Calculated properties

Formula & Symmetry & System & Theory & Remark & ΔE_sub [eV] \\
\hline
Al2CuAgS4 & I-42m, #121 & In_Al defect, 1 out of 8 & HSE06 hybrid DFT & doubtful: it includes the strain energy of another functional's geometry & 1.34 \\
Cu2C3S3 & P-1, #2 & Zn_Cu defect (site 3 of 3), 1 out of 8 & DFT (PBEsol) & - & -0.44 \\